First-principles data

Bi₃S₃Se₂ (space group I4/mmm, tetragonal)
functional: r²SCAN+D3(BJ)
remark: doubtful: this method may have relaxed the cell to another structure than the given one
density of states N(E) averaged over approximately E_F ± 0.4 eV: 0.276 states/eV per atom